DFT results

Crystal & Space group & Case & Theory & Result \\
\hline
ScAlGe(010) & Cmcm, No. 63 & Sc-terminated, with Ge beneath & DFT (r2SCAN) & outer atoms move out from slab middle (Sc) -0.28 Å \\
Y$_{2}$NiAs$_{2}$(10$\bar{1}$4) & P6$_{3}$/mmc, No. 194 & As-terminated, with Y beneath & DFT (r2SCAN) & outer atoms move out from slab middle (As) -0.14 Å \\
TaRhGe(100) & Pnma, No. 62 & Ta-terminated, with Rh beneath & DFT (r2SCAN) & outer atoms move out from slab middle (Ta) -0.57 Å \\
LaSb$_{3}$O$_{9}$(100) & Cmcm, No. 63 & terminated by 2 O, with LaSb$_{3}$O$_{5}$ beneath & DFT (r2SCAN) & outer atoms move out from slab middle (O) 0.04 Å \\
Cu2Te2O5Cl2 & P-4 & (001) surface, ending in Cu2O2 over 2 Cl & DFT (r2SCAN) & outer atoms move out from slab middle (Cu) -0.25 Å; outer atoms move out from slab middle (O) -0.04 Å \\
half-Heusler TmNiBi(110) & - & TmNiBi-terminated, with TmNiBi beneath & DFT (r2SCAN) & outer atoms move out from slab middle (Bi) 0.19 Å; outer atoms move out from slab middle (Tm) -0.10 Å; outer atoms move out from slab middle (Ni) -0.20 Å \\
HfRuGe(10$\bar{1}$0) & P$\bar{6}$2m, No. 189 & Hf-terminated, with Ge beneath & DFT (r2SCAN) & outer atoms move out from slab middle (Hf) -0.22 Å \\
MgCo$_{2}$Si(100) & P4/mmm, No. 123 & terminated by half a plane of Co, with MgSi beneath & DFT (r2SCAN) & outer atoms move out from slab middle (Co) -0.12 Å \\
La3SbN2 & Pmmn & (001) surface, ending in Sb over 2 La & DFT (r2SCAN) & outer atoms move out from slab middle (Sb) -0.25 Å \\
YbNi(210) & Pnma, No. 62 & Ni-terminated, with Yb beneath & DFT (r2SCAN) & outer atoms move out from slab middle (Ni) -0.32 Å \\
UTe4Br5 & P-1 & (010) surface, ending in Br over Br and Te & r2SCAN+rVV10 & outer atoms move out from slab middle (Br) -0.28 Å \\
La5Bi3 & P63/mcm & (0001) surface, ending in half a plane of La over La3Bi3 & r2SCAN+rVV10 & outer atoms move out from slab middle (La) -0.07 Å \\
CePdSb$_{2}$(100) & P4/nmm, No. 129 & CePdSb$_{2}$-terminated, with CePdSb$_{2}$ beneath & DFT (r2SCAN) & outer atoms move out from slab middle (Pd) -0.29 Å; outer atoms move out from slab middle (Ce) -0.13 Å \\
AlWO$_{4}$(20$\bar{1}$) & C2/m, No. 12 & O-terminated, with O and Al beneath & r2SCAN+U & outer atoms move out from slab middle (O) -0.15 Å \\
Zr$_{3}$P(001) & P4$_{2}$/n, No. 86 & terminated by P (out of ZrP), with Zr (out of ZrP), Zr, Zr, Zr, Zr and ZrP beneath & DFT (r2SCAN) & outer atoms move out from slab middle (P) -0.17 Å \\
Sr$_{8}$PtSi$_{2}$O$_{14}$(20$\bar{1}$) & C2, No. 5 & O-terminated, with SiO beneath & DFT (r2SCAN) & outer atoms move out from slab middle (O) -0.40 Å \\